Computed values

| Crystal | Space group | Theory | Theoretical energy gap [eV] |
|---|---|---|---|
| triclinic PdIn$_{14}$Ge$_{6}$S$_{28}$ | P1 | r2SCANh | 1.84 |